First-principles data

r2SCAN meta-GGA gives a Zn atom (bonded to 4 O; 3.90 Å from the defect) at interstitial H (charge -1; as H on metal; nearest metals Zn at 1.7 Å, Zn at 1.7 Å, Zn at 2.9 Å, Zn at 3.1 Å and Zn at 3.2 Å) in amorphous indium zinc oxide with an atomic In:Zn ratio of 1:5 (remark: such values missed their lab check; a learned potential made the glass; usually not the lowest form at this charge) a QCC C_Q for Zn-67 of -25.8 MHz and an asymmetry parameter η of the electric field gradient tensor of 0.80.
r2SCAN meta-GGA predicts that a Zn atom (bonded to 4 O at 1.95 to 2.04 Å) in amorphous Ga-Zn oxide (Ga:Zn = 2:1) (defect-free, quenched sample 7) (remark: such values missed their lab check; a learned potential made the glass) has a QCC C_Q for Zn-67 of -15.8 MHz and an asymmetry parameter η of the electric field gradient tensor of 0.21.
LAK on r²SCAN geometries predicts that a Zn atom (bonded to 4 O; 3.56 Å from the defect) at an O vacancy holding one H (charge -1; as H on metal; the missing O was bonded to 2 In and 2 Zn; nearest metals Zn at 1.9 Å, In at 2.1 Å, In at 2.3 Å, Zn at 2.7 Å and Zn at 3.2 Å) in amorphous indium zinc oxide with an atomic In:Zn ratio of 1:2 (remark: such values missed their lab check; a learned potential made the glass; it may ionize in a larger cell; metals trap two of the electrons, and in HSE06 such forms are almost never as stable as charge +1) has a QCC C_Q for Zn-67 of -15.2 MHz.
HSE06 on r²SCAN geometries predicts that a Zn atom (bonded to 4 O at 1.89 to 2.00 Å) in amorphous In-Zn oxide (In:Zn = 1:3) (defect-free, quenched sample 5) (remark: such values missed their lab check; a learned potential made the glass) has a QCC C_Q for Zn-67 of -23.2 MHz.
r2SCAN meta-GGA gives a Zn atom (bonded to 4 O at 1.90 to 2.07 Å) (the lower in coupling of 2 such) in amorphous gallium zinc oxide with an atomic Ga:Zn ratio of 1:5 (non-defective cell, melt-quench realization 5) (remark: such values missed their lab check; a learned potential made the glass) a QCC C_Q for Zn-67 of 22.3 MHz and an asymmetry parameter η of the electric field gradient tensor of 0.87.
r2SCAN meta-GGA predicts that a Zn atom (bonded to 4 O; 3.47 Å from the defect) at an O vacancy holding one H (charge -1; as H on metal; the missing O was bonded to 2 In and 2 Zn; nearest metals Zn at 1.9 Å, In at 2.1 Å, Zn at 2.7 Å, In at 3.0 Å and Ga at 3.2 Å) in amorphous In-Ga-Zn-O (In:Ga:Zn = 1:1:2) (remark: such values missed their lab check; a learned potential made the glass; metals trap two of the electrons, and in HSE06 such forms are almost never as stable as charge +1) has a QCC C_Q for Zn-67 of -30.2 MHz and an asymmetry parameter η of the electric field gradient tensor of 0.81.
HSE06 on r²SCAN geometries predicts that a Zn atom (bonded to 5 O; to 4 O without the defect; 3.81 Å from the defect) at an O vacancy holding one H (charge +1; as H on metal; the missing O was bonded to 1 In and 2 Zn; nearest metals Zn at 1.8 Å, In at 2.0 Å, Zn at 2.6 Å, Zn at 3.4 Å and Zn at 3.4 Å) in amorphous In-Ga-Zn-O (In:Ga:Zn = 2:1:3) (remark: such values missed their lab check; a learned potential made the glass) has a QCC C_Q for Zn-67 of 21.6 MHz.
HSE06 on r²SCAN geometries predicts that a Zn atom (bonded to 4 O; 3.79 Å from the defect) at an O vacancy (charge +2; the missing O was bonded to 1 In and 3 Zn; nearest metals Zn at 2.2 Å, Zn at 2.2 Å, Zn at 2.3 Å, In at 2.4 Å and Zn at 3.0 Å) in amorphous In-Ga-Zn-O (In:Ga:Zn = 1:3:6) (remark: such values missed their lab check; a learned potential made the glass; includes a lasting rearrangement of the glass) has a QCC C_Q for Zn-67 of 25.7 MHz.
r2SCAN meta-GGA gives a Zn atom (bonded to 4 O; 2.37 Å from the defect) at interstitial H (charge +1; as a hydroxyl; nearest metals Zn at 2.4 Å, Zn at 2.4 Å, Zn at 2.4 Å, Zn at 2.7 Å and Ga at 2.7 Å) in amorphous gallium zinc oxide with an atomic Ga:Zn ratio of 1:1 (remark: such values missed their lab check; a learned potential made the glass) a QCC C_Q for Zn-67 of -28.4 MHz and an asymmetry parameter η of the electric field gradient tensor of 0.88.
r2SCAN meta-GGA predicts that a Zn atom (bonded to 4 O; 3.65 Å from the defect) at an O vacancy holding one H (charge +1; as H on metal; the missing O was bonded to 1 Ga and 2 Zn; nearest metals Ga at 1.8 Å, Zn at 1.9 Å, Zn at 2.4 Å, Zn at 3.3 Å and Zn at 3.4 Å) in amorphous Ga-Zn oxide (Ga:Zn = 1:2) (remark: such values missed their lab check; a learned potential made the glass; the sign means little, as η is near 1) has a QCC C_Q for Zn-67 of 23.6 MHz and an asymmetry parameter η of the electric field gradient tensor of 0.91.
r2SCAN meta-GGA predicts that a Zn atom (bonded to 4 O; to 5 O without the defect; 2.36 Å from the defect) at an O vacancy with one H 3.5 Å away (charge -1; as H on metal; the missing O was bonded to 1 In and 3 Zn; the metals nearest to the vacant site are In at 1.6 Å, In at 1.8 Å, Zn at 2.0 Å, Zn at 3.6 Å and In at 3.9 Å) in InGaZnO₄ quenched into the amorphous state at 270 K ps⁻¹ (remark: such values missed their lab check; a learned potential made the glass; metals trap two of the electrons, and in HSE06 such forms are almost never as stable as charge +1; includes a lasting rearrangement of the glass) has a QCC C_Q for Zn-67 of 25.2 MHz and an asymmetry parameter η of the electric field gradient tensor of 0.66.
r2SCAN meta-GGA predicts that a Zn atom (bonded to 4 O at 1.91 to 2.13 Å) in amorphous In-Ga-Zn oxide (In:Ga:Zn = 5:1:6) (defect-free, quenched sample 6) (remark: such values missed their lab check; a learned potential made the glass) has a QCC C_Q for Zn-67 of 36.7 MHz and an asymmetry parameter η of the electric field gradient tensor of 0.48.
LAK on r²SCAN geometries gives a Zn atom (bonded to 3 O and 1 H; to 4 O without the defect; 1.66 Å from the defect) at an O vacancy holding two H (charge 0; as two H on metals; the missing O was bonded to 2 In, 1 Ga and 1 Zn; nearest metals Zn at 1.7 Å, Ga at 2.0 Å, In at 2.8 Å, In at 2.8 Å and In at 3.2 Å) in amorphous In-Ga-Zn-O (In:Ga:Zn = 3:2:1) (remark: such values missed their lab check; a learned potential made the glass; includes a lasting rearrangement of the glass) a QCC C_Q for Zn-67 of 17.2 MHz.
LAK on r²SCAN geometries gives a Zn atom (bonded to 5 O; 3.78 Å from the defect) at an O vacancy (charge 0; the missing O was bonded to 1 In and 2 Ga; nearest metals Ga at 1.6 Å, In at 1.7 Å, Ga at 2.2 Å, Zn at 2.9 Å and In at 3.1 Å) in amorphous In-Ga-Zn-O (In:Ga:Zn = 2:3:1) (remark: such values missed their lab check; a learned potential made the glass) a QCC C_Q for Zn-67 of 32.8 MHz.